We ran HSE on Fe4Pt in No. 87 and found that its N(E) within ~0.2 eV of EF is 0.351 states/eV per atom, its DOS spin polarization near EF is -41.34 % and its largest atomic spin magnetic moment is 3.143 μ_B.
When the (10-11) surface of Ni2AuIn4 in No. 166 (t_film = 7.2 Å) is calculated with GGA-PBEsol, the N(E) within ~0.2 eV of EF is 0.585 states/eV per atom.
When the (110) surface of Ti3TaNb in No. 12 (t_film = 12.8 Å) is calculated with HISS, the N(E) within ~0.2 eV of EF is 0.895 states/eV per atom.
When a slab cut parallel to the (110) plane of YAuCuIn (thickness ≈ 10 Å) is calculated with MGGAC (remark: doubtful), the N(E) within ~0.2 eV of EF is 0.507 states/eV per atom.
We ran HISS+SOC on the (100) surface of Sc2As in No. 129 (t_film = 11.8 Å) and found that its N(E) within ~0.2 eV of EF is 0.713 states/eV per atom.
We ran AM05 on the (10-10) surface of NbV5 in P-3m1 (7.4 Å film) and found that its N(E) within ~0.2 eV of EF is 1.603 states/eV per atom.
When MgSn2Sb2 in No. 36 is calculated with DFT-LDA (remark: doubtful), the N(E) within ~0.2 eV of EF is 0.184 states/eV per atom.
We ran HSE on the (100) surface of beta-WB in Cmcm (9.5 Å film) and found that its N(E) within ~0.2 eV of EF is 0.320 states/eV per atom.